RhCl(CO)2 adsorbed on Rh(211) precovered with 10.3 B per nm², 1.07 nm² cell; optB88-vdW//rev-vdW-DF2 (remark: the same calculation in rev-vdW-DF2 missed its lab check on clean surfaces; it may split as it lands; an adsorbed state may be short-lived); change in adsorption energy from the clean surface (positive if weaker): 0.30 eV
HCOOH on Cp-precovered Mo(321) (2.4 Cp/nm²), 1.67 nm² surface supercell; rev-vdW-DF2 (remark: this method missed its lab check on clean surfaces; the layer has a lower arrangement that the search missed; the clean surface's cell may differ in width); change in adsorption energy from the clean surface (positive if weaker): 0.13 eV